ordered Zn<sub>0.2</sub>Hg<sub>0.8</sub>Se in I-4m2 / PBEsol / shear modulus (Hill average): 16.14 GPa / Young's modulus (Hill average): 44.01 GPa / elastic constant C11: 79.63 GPa / elastic constant C12: 33.06 GPa / elastic constant C13: 48.11 GPa / elastic constant C33: 66.75 GPa
ordered Cs<sub>0.5</sub>K<sub>0.5</sub>Li<sub>2</sub>As<sub>0.5</sub>P<sub>0.5</sub> in Pmm2, using the CsRbLi<sub>4</sub>AsP cell parameters / PET-MAD-S 1.6+D3(BJ) (machine-learned potential) / lowest optical phonon at the zone centre (negative if imaginary): 57.53 cm⁻¹
KNaHgTe<sub>2</sub> in I-4m2 / PBEsol / formation energy: -0.65 eV per atom
ordered Cd<sub>0.25</sub>Hg<sub>0.5</sub>Zn<sub>0.25</sub>Te in P-4m2, +2% biaxial strain parallel to (110) / evGW0@r²SCAN / computed band gap: 0.60 eV
VPd in Pmma, +1.5% uniaxial strain along [100], other dimensions held / MEAM (force field) (remark: without LO-TO splitting) / highest zone-center phonon frequency: 249 cm⁻¹
ordered Mg<sub>0.75</sub>Hg<sub>0.25</sub>Se in Cmmm / PBEsol / lowest optical phonon at the zone centre (negative if imaginary): 18.44 cm⁻¹
La<sub>2</sub>Pt<sub>2</sub>Hg in Immm / PBEsol (remark: without LO-TO splitting) / highest zone-center phonon frequency: 145 cm⁻¹
Sn<sub>3</sub>NO<sub>4</sub>F<sub>3</sub> in R3, at a pressure of 2.5 GPa / HISS / computed band gap: 2.79 eV